We ran LDA on the (111) surface of diamond cubic Si (Fd-3m) (9.4 Å film, hydrogen-capped) and found that its IP is 4.75 eV.
We ran PBEsol on a (100)-oriented surface of barium strontium titanium oxide (BaSrTiO4) (I4mm) (film thickness 5.9 Å) and found that its IP is 3.64 eV.